Calculated properties

α-MgH2 (space group P4_2/mnm) / MS2 / calculated band gap 4.32 eV
monoclinic Zr3TiO6Se2 (space group Pm), at 3 GPa / MACE-MPA-0+D3(BJ) (machine-learned potential) / cell volume per atom 14.6 Å^3/atom
hexagonal Ir2Cu3Al3 (space group P-6m2), at 6 GPa / PBE / average DOS within approximately ±0.2 eV of the Fermi level 0.400 states/eV per atom
AlOCl, sheet / WC / formation enthalpy -2.44 eV/atom
monoclinic Ga3AlN2P2 (space group Cm), +1.5% shear strain between [010] and [100] / PBEsol / mean nearest-neighbour (NN) spacing 2.046 Å / smallest first-neighbour distance of nitrogen 1.877 Å / maximum first-shell bond length around nitrogen 2.109 Å
tetragonal LaLuY2O6 (space group I-42m) / r2SCAN (remark: doubtful) / electron band mass 1.31 mₑ
orthorhombic In4Te3S (space group Cmmm), +1.6% biaxial strain in the (001) plane / PBE (remark: doubtful: the gap is so narrow that the bands may be inverted) / hole effective mass (harmonic mean over directions) 0.376 mₑ
cubic Sr2InVO6 (space group Fm-3m), +0.75% shear strain between [110] and [001] / PW91 (remark: doubtful) / electron band mass 2.07 mₑ
YSc2In3N6 (space group C2/m) / HSE06 / calculated band gap 1.25 eV
orthorhombic AgCuHgI4 (space group P222), +1.6% biaxial strain in the (100) plane / GFN1-xTB (tight binding) / lowest optical phonon frequency at Γ (imaginary shown as negative) 42.63 cm^-1
cubic BaZrO3 (space group Pm-3m), +1% uniaxial strain along [111], other dimensions held / PBE / ε∞ (isotropic average) 4.880 [experiment: unstrained BaZrO3 (Pm-3m): electronic permittivity 4]
tetragonal SrCaHf2O6 (space group I-42m), -2.4% biaxial strain in the (001) plane / r2SCAN / cell volume per atom 12.8 Å^3/atom